Calculated properties

1. clean Ni-terminated NiAl(111) surface (CsCl-type structure), primitive surface cell: LAK + Boltzmann transport (remark: the same calculation in r2SCAN missed its lab check on pure metals) 1 - p (0 for a specular surface) 0.802, surface-scattering contribution to the resistivity–thickness product per surface, thick-film limit 12.73 μΩ cm nm, complement of the specularity parameter, 1 - p, before structural relaxation (0 for specular scattering) 0.807, surface-scattering contribution to the resistivity–thickness product per surface, thick-film limit, for fully diffuse scattering (p = 0) 15.86 μΩ cm nm
2. clean Ru(0001) single-crystal surface, ordered monolayer of the amine C12H27N (R-NH2 → RNH2*, R = dodecyl), 4.54 molecules per nm², 2 per cell: r2SCAN+rVV10 on rev-vdW-DF2 geometries (remark: not checked against measurements) reaction energy per molecule relative to the uncoated surface and gas-phase molecules (negative = favorable) -2.12 eV, work function of the bare surface 5.16 eV
3. hydroxylated monoclinic ZrO2(-111), with 4.5 bridging OH per nm², carrying the product of MoCl5 → MoCl4* + Cl*, H2 adsorbed, 1.33 nm² cell, gas at 10 Pa: transition-state theory on r2SCAN+rVV10 (remark: not checked against measurements; the precursor's own reaction is doubtful; the reference surface relaxed to a lower form) base-10 logarithm of the equilibrium fractional coverage of the intact adsorbate at 250 °C, without reactions -7.9
4. NH3* + F* → NH2* + HF* on the Mo/N-terminated β-Mo2N(001) surface: RPBE//rev-vdW-DF2 (remark: the program warned about an electronic state; a lower minimum lies just before the saddle) activation energy relative to the separately adsorbed reactants 1.39 eV
5. Mo(110) with 3.6 Br/nm² on the terrace, etch step *MoBr + *Br → MoBr2(g) (the Mo is an adatom, and takes Br from the terrace), 1.12 nm² cell: RPBE//r2SCAN+rVV10 (remark: not checked against measurements; the open-shell product is less sure) overall activation barrier including product desorption (maximum energy increase from any state to a subsequent one) 4.60 eV
6. amorphous InGaZnO4 of low density (4.75 g/cm³), Ga atom (neighbours O at 1.82, 1.83 and 1.85 Å; H at 1.62 Å; nearest metal Zn at 3.16 Å; 1.62 Å from the defect) at an O vacancy holding one H (charge -1; as H on metal; the missing O was bonded to 2 In and 1 Ga; nearest metals Ga at 1.7 Å, In at 1.9 Å, Ga at 3.3 Å, Zn at 3.6 Å and In at 3.7 Å): r2SCAN (remark: such values missed their lab check; a learned potential made the glass; it may ionize in a larger cell; metals trap two of the electrons, and in HSE06 such forms are almost never as stable as charge +1) C_Q(⁷¹Ga) 7.6 MHz, EFG asymmetry parameter η 0.19
7. amorphous Al2O3 with 7.2 OH per nm², reaction C6H4N3* + H* → benzotriazole at a full inhibitor layer of benzotriazole (bound by benzotriazole + OH* → C6H4N3* + H2O; 3.6 per nm²), 1.11 nm² cell: transition-state theory on optB88-vdW//r2SCAN+rVV10 (remark: r2SCAN+rVV10 missed its lab check on layers' densities and losses; one patch of a glass that a learned potential made; other bonds change too; the loss may only thin the layer; the slab has a lower form) log10 of the net turnover frequency in s⁻¹ at 150 °C, neglecting competing reactions -1.9, log10 of the net turnover frequency in s⁻¹ at 250 °C, neglecting competing reactions 1.8, log10 of the net turnover frequency in s⁻¹ at 350 °C, neglecting competing reactions 4.4, log10 of the net turnover frequency in s⁻¹ at 450 °C, neglecting competing reactions 6.2
8. amorphous SiO2 with 4.1 OH per nm², reaction O-H* + Si(nPr)Cl3 → O-Si(nPr)Cl2* + HCl (Si(nPr)Cl3 = trichloro(propyl)silane), 1.45 nm² cell: r2SCAN+rVV10 (remark: not checked against measurements; one patch of a glass that a learned potential made; the slab has a lower form) ΔEr for forming the adsorbed products from the non-interacting reactants -0.98 eV, ΔE_rxn (separated reactants → separated products) -0.51 eV, overall reaction energy, separated reactants to separated products (annealed surface) -0.67 eV, by-product desorption energy 0.48 eV
9. amorphous HfO2 with 6.7×10¹⁴ OH/cm², reaction HfI4 → HfI4* (between the inhibitors) at a full inhibitor layer of (dimethylamino)trimethylsilane (bound by SiMe3(NMe2) + H* → SiC3H9* + C2H7N; 2.5 per nm²), less one molecule per cell,, 1.19 nm² cell: rev-vdW-DF2//r2SCAN+rVV10 (remark: not checked against measurements; one patch of a glass that a learned potential made) ΔEr for forming the adsorbed products from the non-interacting reactants -1.62 eV
10. the reaction Ta(CH3)2(NH2)Cl2* + H* → Ta(CH3)(NH2)Cl2* + CH4* on N-terminated ε-TaN(10-11): RPBE//rev-vdW-DF2 activation energy relative to the separately adsorbed reactants 1.42 eV
11. Si(111), with one H on each top Si atom, etch step (*Si)SiHCl2 + HF(g) → *SiH + SiHCl2F(g) (HF breaking the last Si-Si back bond), 1.15 nm² cell: transition-state theory on RPBE//r2SCAN+rVV10 (remark: r2SCAN+rVV10 missed its lab check on barriers) log10 of the rate of passage through the TS in s⁻¹ per free site from the gas-phase reactant at 1 Torr and 25 °C -22.2, log10 of the rate of passage through the TS in s⁻¹ per free site from the gas-phase reactant at 1 Torr and 250 °C -11.5, log10 of the rate of passage through the TS in s⁻¹ per free site from the gas-phase reactant at 1 Torr and 600 °C -5.7
12. the reaction cyclo[C(CH2CH3)(O)CHCHCHCH]* + O* → cyclo[C(CH2CH3)(O)CHCCHCH]* + OH* on Ir(211): harmonic transition-state theory on rev-vdW-DF2 (remark: this method missed its lab check on barriers) log10 k_fwd (s⁻¹ per site, unit coverages) at 200 °C -7.9, log10 k_fwd (s⁻¹ per site, unit coverages) at 300 °C -4.2, log10 k_fwd (s⁻¹ per site, unit coverages) at 400 °C -1.7, log10 of the reverse reaction rate per site in s⁻¹ at unit coverages and 300 °C 1.4
13. tetragonal P42/nmc phase of Hf0.25Zr0.75O2 with 1.56% of the O sublattice left vacant without charge compensation, stress-free, one quasi-random Zr24Hf8O63 cell: r2SCAN+rVV10 (remark: this method missed its lab check) relative energy (polar Pca2_1 phase = 0) 37.5 meV per formula unit
14. single Pt_Al defect 4.0 Å beneath the Al-terminated Al3Ti(110) surface, Pt relaxes off the site: RPBE on rescaled rev-vdW-DF2 geometries (remark: the same calculation in rev-vdW-DF2 missed its lab check on pure metals) energy to replace one aluminum atom with platinum using the elemental solids as reservoirs -0.13 eV
15. SiI2N(C(CH3)(NCH3))(CH3) on the CoSi2(110) surface terminated by both Co and Si: RPBE//rev-vdW-DF2 (remark: the same calculation in rev-vdW-DF2 missed its lab check; some starts fell apart, so it may be short-lived) formation energy relative to CH4(g), NH3(g), SiH4(g), HI(g) and H2(g) 3.29 eV
16. a stack of MoS2, MoS2 and WS2 (bottom to top) in AbA CaC AcA stacking, sites lettered from the bottom, anions in capitals, strained to a common lattice: HSE06 on r2SCAN+rVV10 geometries (remark: not checked against measurements) contribution of layer 2 from the bottom to the conduction band minimum 100 %, contribution of layer 3 from the bottom to the conduction band minimum 0.00 %
17. LuPdIn (P-62m), r2SCAN structure: HSE06 specific Sharvin conductance, (0001) plane 0.619 ×10¹⁵ S/m², specific Sharvin conductance, (10-10) plane 0.334 ×10¹⁵ S/m², specific Sharvin conductance, (11-20) plane 0.343 ×10¹⁵ S/m², specific Sharvin conductance, (10-11) plane 0.603 ×10¹⁵ S/m²
18. Se at the Σ9 (221)[1-10] symmetric tilt grain boundary in fcc Cu, one solute atom per 0.77 nm²: PBEsol (remark: the same calculation in r2SCAN missed its lab check) energy change on moving the solute from a substitutional site in bulk Cu to the most stable segregation site -0.56 eV